* Li8Be4Sn3Ge [#215]: MACE-MPA-0 (machine-learned potential) shear sound speed (polycrystalline) 3.095 km/s, Debye temperature ΘD from the average sound velocity 422.9 K
* BaAgBi [P4/nmm], (100) surface, 12.4 Å film: DFT (PBEsol) E_surf 0.6 J/m2
* Sc2Te3 [#12], (010) surface plane, film 6.1 angstroms in thickness: r²SCAN+SOC EA 4.1 eV
* Sc8As4S3 [#12], indium substituting for scandium (next to 3 As and 2 S), x_In = 12.5%: DFT (r2SCAN) density of electronic states g(E) within roughly 0.4 eV on either side of the Fermi level 0.349 states/eV per atom
* AlZn2SbO6 [#146]: DFT (PBEsol) bulk modulus B 203 GPa
* TaW5Mo4 [P4/mmm], (110) surface, 6.7 Å film: DFT (r2SCAN) density of electronic states g(E) within roughly 0.2 eV on either side of the Fermi level 0.921 states/eV per atom
* HfPdNiAl [#164], (10-10) surface plane, film 10.8 angstroms in thickness: DFT (r2SCAN) density of electronic states g(E) within roughly 0.2 eV on either side of the Fermi level 0.562 states/eV per atom
* Co2Cu5 [#166], (11-20) surface plane, film 5.0 angstroms in thickness: DFT-LDA (remark: doubtful) spin polarisation in the vicinity of the Fermi level -43.68 %
* Nb4GaC2P [#187], (11-20) surface plane, film 4.8 angstroms in thickness: DFT (r2SCAN) density of electronic states g(E) within roughly 0.2 eV on either side of the Fermi level 0.560 states/eV per atom
* In2AsSb [Pmc21], (110) surface, 7.7 Å film: TM (remark: doubtful: it includes the strain energy of another functional's geometry) E_surf 0.4 J/m2
* ZrNb4Mn5 [P4/mmm]: hybrid DFT (HSE06) computed band gap Eg 0.0 eV
* ScHfIr2 [#139], (100) surface plane, film 8.8 angstroms in thickness: PET-OMAD-S (machine-learned potential) E_surf 1.9 J/m2
* TiSn3SSe7 [#156], phosphorus substituting for selenium (site 4 of 7), 1 in every 28 substituted: r²SCAN+rVV10 unit-cell parameter a 3.737 angstrom, c 24.66 angstrom, mean dopant–neighbour distance over the 3 closest atoms 2.608 angstrom, ΔV/V (per-atom volumes) -0.374 %
* K2SrZn2S4 [#12], neutral potassium vacancy defect, 27-atom supercell: DD-RSH-CAM computed energy gap between occupied and unoccupied states 0.000 eV
* Y2PtSi3 [P6/mmm], Cu substituting for Pt, 1 in 4: TM density of electronic states g(E) within roughly 0.4 eV on either side of the Fermi level 0.341 states/eV per atom
* 1T-PtS2, palladium substituting for platinum, x_Pd = 16.7%: r²SCAN+D3(BJ) unit-cell parameter a 3.548 angstrom, c 5.099 angstrom, mean dopant–neighbour distance over the 6 closest atoms 2.391 angstrom, ΔV/V (per-atom volumes) -0.036 %
* Pt5Cu7 [#12], neutral platinum vacancy defect (site 2 of 3), supercell size: 36 atoms, chemical potential limit: Pt-rich: hybrid DFT (HSE06) (remark: doubtful: it includes the strain energy of another functional's geometry) formation energy E_f 1.5 eV
* Y4RuIr [#15], neutral yttrium vacancy defect (4-fold site), 24-site supercell, all Δμ = 0 relative to the elemental phases: r²SCAN+SOC (remark: doubtful: it includes the strain energy of another functional's geometry) formation energy E_f 2.3 eV
* IrSF, sheet: hybrid DFT (HSE06) computed max. energy gap near EF 3.045 eV, computed energy gap between occupied and unoccupied states 3.045 eV
* HfRu2In [#123], neutral indium antisite on the hafnium site, 32-atom supercell: AM05 density of electronic states g(E) within roughly 0.4 eV on either side of the Fermi level 0.742 states/eV per atom
* plattnerite (PbO2), (100) surface plane, film 5.0 angstroms in thickness: GW (G0W0 from r²SCAN) computed minimum direct band gap 2.317 eV
* ZrRuFeSn [#216]: hybrid DFT (HSE06) computed minimum direct band gap 1.296 eV
* Hf2NiSi2 [#127], neutral silicon vacancy defect, 30-site supercell, all Δμ = 0 relative to the elemental phases: DFT (PBEsol) formation energy E_f 2.7 eV
* InGaAl2S4Se2 [#8]: DFT (r2SCAN) (remark: doubtful: it includes the strain energy of another functional's geometry) formation energy from the elements -0.9 eV atom⁻¹
* PtAg2 [#164], (10-11) surface plane, film 11.4 angstroms in thickness: DFT-LDA electron work function 4.9 eV
* Ca2LaYGa4Si4 [#12]: DFT (r2SCAN) (remark: doubtful) mean Si–neighbor distance (3 nearest neighbors) 2.403 angstrom
* Ca6InO8 [#225], neutral hydrogen interstitial, 30-site supercell, all Δμ = 0 relative to the elemental phases: DFT (r2SCAN) formation energy E_f -2.5 eV
* CoAgCu [C2/m], (110) surface, 10.1 Å film: HSEsol electron work function 4.0 eV
* MgNbPt2 [#123]: PET-OMat-S (machine-learned potential) (remark: without LO-TO splitting) top zone-centre optical mode 298 1/cm
* vacancy-ordered double perovskite Rb2TiCl6 [Fm-3m]: hybrid DFT (HSE06) computed band gap Eg 3.6 eV
* Pd2CuIn [#139], (100) surface plane, film 8.1 angstroms in thickness: vdW-DF3-opt1 (remark: doubtful: it includes the strain energy of another functional's geometry) E_surf 1.6 J/m2
* monoclinic Sr2SiO4: hybrid DFT (HSE06) formation energy from the elements -3.2 eV atom⁻¹ [expt.: formation enthalpy = -2329 kJ/mol (monoclinic)]